Computed values

EAM (force field) run on hcp rhenium, -0.8% [1-100] uniaxial strain finished: total energy per atom referenced to zero strain = 1.292 meV/atom, uniaxial stress (tension positive) = -3.497 GPa
SevenNet-l3i5 (machine-learned potential) run on Pb2ZrNbO6 (space group P4mm), (001)-plane biaxial strain: +2.4% finished: total energy per atom referenced to zero strain = 11.62 meV/atom, half-trace of the in-plane stress tensor (compression negative) = 5.286 GPa
PET-OMAD-S (machine-learned potential) run on Sr3ZrHfTiO9 (space group Amm2), (100)-plane biaxial strain: -1.5% finished: total energy per atom referenced to zero strain = 6.732 meV/atom, half-trace of the in-plane stress tensor (compression negative) = -5.610 GPa
PET-MAD-S 1.6+D3(BJ) (machine-learned potential) run on cubic perovskite barium zirconate, ε_biax = +2.4% in the (110) plane, all other strains zero finished: total energy per atom referenced to zero strain = 18.62 meV/atom, half-trace of the in-plane stress tensor (compression negative) = 7.969 GPa
PBE run on CuPt-ordered Ga2PAs (space group R3m), ε_biax = +1.5% in the (11-20) plane, all other strains zero finished: total energy per atom referenced to zero strain = 5.173 meV/atom, half-trace of the in-plane stress tensor (compression negative) = 2.423 GPa
Tersoff (force field) run on CSi3 (space group P3m1), -2.4% [0001] uniaxial strain finished: total energy per atom referenced to zero strain = 7.720 meV/atom, uniaxial stress (tension positive) = -7.130 GPa
PET-OMat-S (machine-learned potential) run on Ag4AlVO6 (space group F222), +3% strain along [010], no Poisson relaxation finished: total energy per atom referenced to zero strain = 3.014 meV/atom, uniaxial stress (tension positive) = 2.615 GPa
PET-OMat-S (machine-learned potential) run on ZrMoS4, atomically thin sheet, biaxial strain ε∥ = +1.2% finished: total energy per atom referenced to zero strain = 3.752 meV/atom, average in-plane stress σ2D (+ tensile, − compressive) = 1.482 N/m
GFN1-xTB (tight binding) run on Ni3Si (space group Pm-3m), +2% biaxial strain in the (001) plane finished: total energy per atom referenced to zero strain = 2.880 meV/atom, half-trace of the in-plane stress tensor (compression negative) = 1.110 GPa
PBEsol run on Li2BiNbO6 (space group R3), (0001)-plane biaxial strain: -0.5% finished: total energy per atom referenced to zero strain = 0.481 meV/atom, half-trace of the in-plane stress tensor (compression negative) = -1.049 GPa
PBEsol run on rocksalt cesium chloride (space group Fm-3m), -1% [111] uniaxial strain finished: total energy per atom referenced to zero strain = 0.159 meV/atom, uniaxial stress (tension positive) = -0.100 GPa
rigid-ion Morse (force field) run on MgZn3O4 (space group Amm2), -1.6% [010] uniaxial strain finished: total energy per atom referenced to zero strain = 0.942 meV/atom, uniaxial stress (tension positive) = -1.646 GPa
Tersoff (force field) run on SiGe (space group P3m1), (0001)-plane biaxial strain: +1% finished: total energy per atom referenced to zero strain = 2.619 meV/atom, half-trace of the in-plane stress tensor (compression negative) = 1.943 GPa
PET-MAD-S 1.6 (machine-learned potential) run on willemite-II silicon nitride (space group I-43d), strained +3.38% in shear between [001] and [110] finished: total energy per atom referenced to zero strain = 7.422 meV/atom, tangential stress = 7.414 GPa
EAM (force field) run on Co2Pt3Ni (space group C2/m), -1% biaxial strain in the (001) plane finished: total energy per atom referenced to zero strain = 1.751 meV/atom, half-trace of the in-plane stress tensor (compression negative) = -2.202 GPa
r2SCAN run on KLuS2 (space group R-3m), -1.5% biaxial strain in the (10-10) plane finished: total energy per atom referenced to zero strain = 3.732 meV/atom, half-trace of the in-plane stress tensor (compression negative) = -1.650 GPa
Stillinger-Weber (force field) run on Cd3Zn2S5 (space group R3m), -2% [11-20] uniaxial strain finished: total energy per atom referenced to zero strain = 3.271 meV/atom, uniaxial stress (tension positive) = -2.215 GPa
CHGNet 0.3.0 (machine-learned potential) run on ferroelectric orthorhombic hafnium oxide, (001)-plane biaxial strain: +0.75% finished: total energy per atom referenced to zero strain = 1.232 meV/atom, half-trace of the in-plane stress tensor (compression negative) = 2.206 GPa
rigid-ion Morse (force field) run on MgZnO2 (space group P3m1), +1.5% uniaxial strain along [11-20] finished: total energy per atom referenced to zero strain = 0.721 meV/atom, uniaxial stress (tension positive) = 1.270 GPa
SevenNet-l3i5 (machine-learned potential) run on SiO2 (space group Fddd), +0.5% uniaxial strain along [100] finished: total energy per atom referenced to zero strain = 0.137 meV/atom, uniaxial stress (tension positive) = 0.630 GPa
MACE-MPA-0 (machine-learned potential) run on Hg3ZnSe2TeS (space group Pm), (001)-plane biaxial strain: +2% finished: total energy per atom referenced to zero strain = 4.675 meV/atom, half-trace of the in-plane stress tensor (compression negative) = 1.227 GPa
PBE run on Sn5Ge3Si2 (space group Cm), (001)-plane biaxial strain: +1% finished: total energy per atom referenced to zero strain = 1.537 meV/atom, half-trace of the in-plane stress tensor (compression negative) = 0.931 GPa
PBE run on Zn2SSe (space group P-4m2), (001)-plane biaxial strain: +1% finished: total energy per atom referenced to zero strain = 0.922 meV/atom, half-trace of the in-plane stress tensor (compression negative) = 0.793 GPa
PET-OMAD-S+D3(BJ) (machine-learned potential) run on Cd3ZnSe4 (space group P3m1), strained +4.5% in shear between [11-20] and [1-100] finished: total energy per atom referenced to zero strain = 2.251 meV/atom, tangential stress = 0.622 GPa